non-crystalline SiO2 with 4.1 surface OH groups per square nanometer, reaction OH* + PhCOOH → C7H5O2* + H2O (PhCOOH = benzoic acid), surface cell area 1.45 nm², p = 10 Pa
functional: transition-state theory on ωB97M-V//r²SCAN+rVV10
remark: r2SCAN+rVV10 missed its lab check on sticking probabilities; an unconfirmed saddle; one patch of a glass that a learned potential made; the slab has a lower form; with estimated vibrations
Arrhenius activation energy at 250 °C, relative to the adsorbed state: 1.23 eV
lg(k/s⁻¹) for the reaction starting from the adsorbed state, 250 °C: 2.6
decadic logarithm of the reverse reaction rate constant, k in s⁻¹, at 250 °C: 5.9
log10 of the reactive uptake coefficient at 250 °C: -3.8

Sc on the Hf sublattice at the 180° domain boundary on (100) in polar orthorhombic HfO2 (Pca2_1, No. 29), with the tetragonal pattern reversed and the polar layers in register, charge -1, defect at (0, 0, 0) of the non-polar parent's cell, one defect per 51 Å² of wall
functional: r²SCAN on r²SCAN+rVV10 geometries
remark: not checked against measurements; uncorrected for its images' field, which can attract the wall
E_bind (defect–wall, positive when attractive): 0.084 eV
abs(E_domain 1 − E_domain 2) of the defect: 0.000 eV

polar orthorhombic ZrO2 (space group 29) with cation-site Sr at 3.12% and compensating O vacancies on 1.56% of the O sublattice, ε = -2% (biaxial), (001) film, Zr31SrO63 SQS supercell, uniform P reversal, spacer and polar layers trading places
functional: HSE06 on r²SCAN+rVV10 geometries
theoretical bandgap energy (at the transition state): 5.2 eV

Mo(110) surface covered by half a monolayer of oxygen on triply coordinated sites in a (2×1) pattern, reaction SiMe3(NMe2) → C5H14NSi* + H* (by C-H scission, on the surface's metal atoms; SiMe3(NMe2) = (dimethylamino)trimethylsilane), surface cell area 1.12 nm², p = 10 Pa
functional: transition-state theory on r²SCAN+rVV10
remark: this method missed its lab check on sticking probabilities
Arrhenius activation energy at 250 °C, relative to the adsorbed state: 0.36 eV
log10 of the first-order pre-exponential factor for reaction of the adsorbed species in s⁻¹ at 250 °C: 14.7
lg(k/s⁻¹) for the reaction starting from the adsorbed state, 250 °C: 11.2
decadic logarithm of the reverse reaction rate constant, k in s⁻¹, at 250 °C: 12.3
log10 of the reactive uptake coefficient at 250 °C: -0.4

bare a-InGaZnO4 surface, surface Zn atom (bonded to 3 O, and to F of the adsorbate; 1.7 Å below the adsorbate-free surface's top heavy atom) beside reacted CF2 (split into CF (on Ga and O) and F (on Ga and Zn)), 0.86 nm⁻² coverage
functional: r²SCAN+rVV10
remark: one small patch, and a learned potential made the glass; other products may be lower
distance from Zn to its nearest bonded O neighbour: 1.89 Å
maximum Zn–O bond length: 2.03 Å
Zn–F(ads) bond length: 1.98 Å

c-In2O3, nitrogen–fluorine complex (N_{O}–F_{i}), charge -1, spin 1/2, about C1 symmetry, nucleus: In with 1 N at 2.13 Å and 5 O at 2.18 to 2.23 Å, 2.13 Å from the atom with the most spin
functional: HSE06 hybrid DFT
remark: a lower, rearranged state exists; the isotropic part lacks core polarization
smallest-magnitude principal value of the ¹¹⁵In hyperfine tensor: -201 MHz
intermediate-magnitude principal value of the ¹¹⁵In hyperfine tensor: -202 MHz
largest-magnitude principal component of the indium-115 hyperfine interaction: -207 MHz

rutile TiO2 with 1 Al for Ti and 1 interstitial Li in 8 formula units, lowest arrangement found, stress-free, space group P1, the ideal rutile cell's axes a ≤ b
functional: PBEsol on r²SCAN+rVV10 geometries
remark: not checked against measurements
mean Born effective charge Z*_aa of O: -2.68 e
average Z*_bb(O): -2.81 e
avg. O Born effective charge (BEC, cc component): -3.35 e
mean Born effective charge Z*_aa of Li: 0.93 e
average Z*_bb(Li): 1.03 e
avg. Li Born effective charge (BEC, cc component): 1.13 e

amorphous multicomponent oxide with In, Ga and Zn cations in a mole ratio of 2:1:2, O atom (neighbours Ga at 1.94 Å (which has 3 O), In at 2.21 Å (6 O), In at 2.29 Å (6 O), In at 2.30 Å (6 O); 2.97 Å from the defect) at an O vacancy holding one H (charge +1; as H on metal; the missing O was bonded to 1 In and 2 Ga; nearest metals Ga at 2.1 Å, Ga at 2.4 Å, In at 2.7 Å, Zn at 3.2 Å and Zn at 3.2 Å)
functional: HSE06 on r²SCAN geometries
remark: such values missed their lab check; a learned potential made the glass; the sign means little, as η is near 1
C_Q(¹⁷O): 2.32 MHz
quadrupole asymmetry parameter η: 0.94